RPBE + transition-state theory with a kT/h prefactor run on a regular Ga-O bond near the interface of amorphous Al2O3 on amorphous InGaZnO4, 2.3 Å into the amorphous InGaZnO4 from interface 1, total charge 0, reaction: among the atoms of Ga-O + H2, a step that breaks Ga-O, In-O, In-O, In-O, Zn-O, Zn-O, Zn-O, O-Al and H-H and forms In-O, In-O, Zn-O, Zn-H, Zn-O, O-H and O-Al (remark: one path at one site in one model; a more direct path may be much lower; may include a change elsewhere in the stack; not checked against measurements) finished: log10 of the zero-point-corrected forward rate per second (at 125 °C) = 0.2, log10 of the zero-point-corrected forward rate per second (at 400 °C) = 5.6
DFT-PBEsol run on (2×1) Ge(001) with H termination everywhere else, band of the bend of GeH bonded to two Ge (the lower in wavenumber of 2 such; one mode per cell) at the reacting site after the step GeH3* → GeH* + H2(g) (at the two atoms of one dimer (Ge-GeH3 and Ge-H)), A_cell = 2.6 nm² (remark: the product may have lower forms) finished: harmonic wavenumber = 448 cm-1
r2SCAN+rVV10 run on α-cristobalite SiO2(101) with 4.9 single silanols per nm², Cl atom (in Cl3HMoS; bonded to Mo; one of 3 alike) of the adsorbed product of the step O-MoCl4* + H2S → O-MoCl3(SH)* + HCl (earlier: MoCl5 binds at O-H and loses Cl as HCl), coverage 0.61 per nm² (remark: the product may have lower forms) finished: bond length Cl-Mo = 2.29 Å, height above the adsorbate-free surface's top heavy atom = 1.2 Å
rev-vdW-DF2 run on breakup of surface-bound CH2CC into adsorbed CH2C and a C adatom on the ruthenium/silicon-terminated (110) face of RuSi with the CsCl crystal structure (remark: not checked against measurements) finished: reaction energy (each species adsorbed separately) = 0.08 eV
ωB97M-V//ωB97X-D3(BJ) run on gas-phase fragmentation of precursor ion [CHF2CHF]⁻ (a loose complex) to product ion [CHF2]⁻ by neutral loss of CHF, parent molecule: 1,2,2-trifluoroethyl radical (remark: not checked against measurements) finished: dissociation energy at 0 K = 4.83 eV
DFT (r2SCAN) run on β-silicon nitride in P63/m, No. 176, interstitial Ir atom, most stable configuration of each charge state (remark: not checked against measurements) finished: relaxation volume (charge 0) = 4.8 Å³
ωB97M-V//ωB97X-D3(BJ) run on gas-phase dissociative attachment (e + BCl(OH) → OH + BCl⁻) (remark: not checked against measurements) finished: thermochemical threshold energy at 0 K = 4.65 eV
HSE06 on r2SCAN geometries run on amorphous In-Ga-O with In:Ga = 3:1, O vacancy (charge +1; the missing O was bonded to 3 In and 1 Ga; nearest metals Ga at 1.8 Å, In at 2.3 Å, In at 2.4 Å, In at 3.2 Å and In at 3.7 Å) (remark: not checked against measurements; a learned potential made the glass; it may ionize in a larger cell; this form is never the stable one in HSE06) finished: standard deviation of the whole ESR pattern from In, Ga and H hyperfine splittings = 74.5 mT, standard deviation of the whole ESR pattern from In, Ga and H hyperfine splittings (without the nucleus that adds most) = 45.4 mT, participation ratio of the spin (as a share of a cell of about 180 atoms) = 0.048
DFT (r2SCAN) run on Ge:B (Fd-3m, [B] = 8.1×10²⁰ cm⁻³, 1.85% of Ge sites), periodic neutral impurities, r2SCAN lattice of the undoped host, spin-orbit coupling neglected, conduction band minimum taken at the L point (remark: not checked against measurements) finished: Fermi level below the valence band edge (undoped host with as many holes in rigid bands) = 0.364 eV, density of states at the Fermi level (undoped host with as many holes in rigid bands) = 3.7e+21 per eV per cm³
r2SCAN+rVV10 run on Ti(0001) with 3.4 F per nm² on its terrace, etch step *TiF3 + *F → TiF4(g) (the Ti is an adatom, and takes F from the terrace), 1.19 nm² cell (remark: r2SCAN+rVV10's magnetism here may be an artefact) finished: Ti-F distance at the transition state (a bond that the reaction forms) = 2.82 Å, Ti-F distance at the transition state (a bond that the reaction breaks, shortest of 3) = 2.08 Å, Ti-F distance at the transition state (a bond that the reaction breaks, longest of 3) = 4.16 Å, lower bound on the transition state's imaginary frequency = 141 cm-1
r2SCAN-D4//ωB97X-D3(BJ) run on reaction YCl2I(g) + e⁻ → YCl2⁻(g) + I(g) (remark: not checked against measurements) finished: thermochemical threshold energy at 0 K = 2.69 eV
DFT (r2SCAN) run on fluorine-on-oxygen substitutional defect in InGaZnO4 (amorphous), charge +1, as a fluoride ion, with F bonded to Ga at 1.92 Å, In at 2.26 Å, Zn at 2.42 Å (remark: a learned potential made the glass) finished: highest harmonic wavenumber of the defect's atoms, with the host held = 419 cm-1, Bader charge of that F = -0.80 e